Simulation summary

| Compound | Case | Functional | Remark | Binding energy (positive if bound) relative to interstitial H 4.8 Å into the GaN (Fermi level at the VBM of GaN) [eV] | Binding energy (positive if bound) relative to interstitial H 4.8 Å into the GaN (Fermi level at mid-gap of GaN) [eV] | Binding energy (positive if bound) relative to interstitial H 4.8 Å into the GaN (Fermi level at the CBM of GaN) [eV] |
|---|---|---|---|---|---|---|
| an N dangling bond (backed by three Ga) with added H near the interface of SiO2 on the polar faces of GaN | 1.1 Å into the GaN from interface 2, the N face, (000-1), of GaN against SiO2 | HSE06 | one site in one model; a lower structure may be missing; not checked against measurements | 1.73 | 3.33 | 2.80 |